low-density non-crystalline InGaZnO₄ (mass density 5.24 g/cm³), In atom (with a share of the trapped electrons; neighbours O at 2.12, 2.12, 2.16 and 2.50 Å; nearest metal Zn at 2.69 Å; 1.7 Å from the defect) at an O vacancy holding one H (charge -1; as H on metal; the missing O was bonded to 2 In and 2 Zn; nearest metals In at 1.7 Å, Zn at 1.8 Å, In at 2.1 Å, Zn at 2.3 Å and Ga at 3.4 Å); r2SCAN (remark: such values missed their lab check, which had only other elements; a learned potential made the glass; it may ionize in a larger cell; metals trap two of the electrons, and in HSE06 such forms are almost never as stable as charge +1); quadrupole coupling C_Q of ¹¹⁵In -312 MHz; field-gradient asymmetry η 0.54